Calculated properties

* monoclinic BaCuN [C2/c]: r²SCAN+rVV10 total magnetic moment per atom 0.00 μ_B/atom
* cubic InTaO3 [Fd-3m]: r²SCAN total magnetic moment per atom 0.00 μ_B/atom
* CsHoS2 [R-3m]: r²SCAN (remark: 4f moments left out) total magnetic moment per atom 0.00 μ_B/atom
* Cs3SbS4 [P-421c]: r²SCAN total magnetic moment per atom 0.00 μ_B/atom
* triclinic KVMoCl6 [P1]: r²SCAN+U+rVV10 total magnetic moment per atom 0.00 μ_B/atom
* rhombohedral Gd4N3H2F [R3m]: r²SCAN total magnetic moment per atom 2.80 μ_B/atom
* monoclinic Li4Mg2Ru2O9 [C2/m]: r²SCAN total magnetic moment per atom 0.00 μ_B/atom
* LiFeS2 [P3m1]: r²SCAN total magnetic moment per atom 0.00 μ_B/atom
* cubic La4Ir3 [I-43d]: GGA-PBE total magnetic moment per atom 0.00 μ_B/atom
* NbMoF8 [Cmmm]: r²SCAN total magnetic moment per atom 0.00 μ_B/atom
* tetragonal AgO: r²SCAN total magnetic moment per atom 0.00 μ_B/atom
* rhombohedral Li2CrSe2Br [R-3m]: r²SCAN+rVV10 (remark: the magnetic order is undecided) total magnetic moment per atom 0.50 μ_B/atom
* TiW2Os [F-43m]: GGA-PBE total magnetic moment per atom 0.00 μ_B/atom
* orthorhombic HoPd4Au3 [Pmmm]: vdW-DF3-opt2 (remark: 4f moments left out) total magnetic moment per atom 0.00 μ_B/atom
* rhombohedral CoOsF6 [R-3]: r²SCAN+U (remark: the magnetic order is undecided) total magnetic moment per atom 0.00 μ_B/atom
* CaNi2AlO6 [C2]: r²SCAN+rVV10 (remark: the magnetic order is undecided) total magnetic moment per atom 0.10 μ_B/atom
* trigonal In4PbBi5 [P3m1]: r²SCAN total magnetic moment per atom 0.00 μ_B/atom
* orthorhombic BaCdAl [Pnma]: r²SCAN+rVV10 total magnetic moment per atom 0.00 μ_B/atom
* monoclinic CoCrO(PO4) [C2/c]: r²SCAN total magnetic moment per atom 0.00 μ_B/atom
* cubic RuSe2 [Pa-3]: r²SCAN total magnetic moment per atom 0.00 μ_B/atom
* orthorhombic VCr2B2 [Pmma]: r²SCAN total magnetic moment per atom 0.00 μ_B/atom
* monoclinic CdAu2O2 [C2/c]: r²SCAN total magnetic moment per atom 0.00 μ_B/atom
* orthorhombic SrCdHf2O6 [Pmc21]: r²SCAN total magnetic moment per atom 0.00 μ_B/atom
* orthorhombic Ba2LaInSe3S2 [Cmc21]: GGA-PBE total magnetic moment per atom 0.00 μ_B/atom
* tetragonal Ti3Mo2S2 [I4/mmm]: r²SCAN total magnetic moment per atom 0.00 μ_B/atom
* Bi2Mg2Si2O9 [Pbam]: r²SCAN total magnetic moment per atom 0.00 μ_B/atom
* cubic NiCrF6 [Pn-3]: HSE total magnetic moment per atom 0.50 μ_B/atom
* tetragonal RaVN2F4 [I-4m2]: HSE total magnetic moment per atom 0.00 μ_B/atom
* rhombohedral Cs2KCl [R-3m]: GGA-PBE total magnetic moment per atom 0.00 μ_B/atom
* orthorhombic AgFe2F7 [Cmc21]: r²SCAN+U total magnetic moment per atom 0.00 μ_B/atom
* orthorhombic CaNi4CuSi3 [Cmcm]: r²SCAN total magnetic moment per atom 0.00 μ_B/atom
* orthorhombic LiVF3 [Pmn21]: r²SCAN+U total magnetic moment per atom 0.00 μ_B/atom